Computed values

Within r2SCAN, VPd5Al (P4/mmm) is found to have a G of 70.8 GPa, a tensile modulus of 186 GPa, a Poisson's ratio σ of 0.31, a ρ of 9.55 g/cm^3, an inverse volume compressibility of 163 GPa and a universal elastic anisotropy index of 0.37.